First-principles data

reaction Ru(cymene)(tmm)* + O* → Ru(tmm)* + cyclo[C(CH(CH3)2)CH(O)CHC(CH3)CHCH]* on Ru(0001), cymene: p-cymene, tmm: trimethylenemethane by optB88-vdW//rev-vdW-DF2 (remark: the same calculation in rev-vdW-DF2 missed its lab check; the path may rise further; only an estimate, as no saddle converged) -> barrier height from the separately adsorbed reactants 2.19 eV
reaction Mo(CH2CHCH2)Cp(CO)2* + O* → Mo(CH2CHCH2)Cp(CO)* + CO2* on Mo(321) by optB88-vdW//rev-vdW-DF2 (remark: the same calculation in rev-vdW-DF2 missed its lab check; the barrier may be far too high, as the path may not begin at the reactant's lowest pose; only an estimate, as no saddle converged) -> barrier height from the separately adsorbed reactants 3.46 eV